| crystal | functional | remark | bond dissociation enthalpy at 298 K [kJ/mol] |
|---|---|---|---|
| gas-phase reaction MgCpBr → MgCp + Br | r²SCAN-D4//PBE0-D3(BJ) | not checked against measurements | 412.0 |